cubic S2Ti, p-type carriers; r2SCAN with spin–orbit coupling (remark: The undoped crystal's own electrons and holes change the coefficient by 10 μV/K or more up to 10¹⁹ per cm³ at 300 K, up to 10²⁰ at 600 K and up to 10²⁰ at 900 K, and the second set's often at heavier doping and lower temperature too. Those values, of which some even have their sign reversed, hang on the gap, and on giving electrons and holes the same relaxation time. r2SCAN usually makes a gap too narrow. HSE06 gives these bands a gap of 0.23 eV); Seebeck coefficient α for a doping density of 1e+18/cm³ at 600 K 0 uV/K; Seebeck coefficient α for a doping density of 1e+19/cm³ at 600 K 13 uV/K; Seebeck coefficient α for a doping density of 1e+20/cm³ at 600 K 109 uV/K; Seebeck coefficient α for a doping density of 1e+21/cm³ at 600 K 105 uV/K
F6Mg2Zn (Pnnm), electron carriers; HSE06 with spin–orbit coupling; Seebeck coefficient α for a doping density of 1e+18/cm³ at 300 K -415 uV/K; Seebeck coefficient α for a doping density of 1e+19/cm³ at 300 K -224 uV/K; Seebeck coefficient α for a doping density of 1e+20/cm³ at 300 K -74 uV/K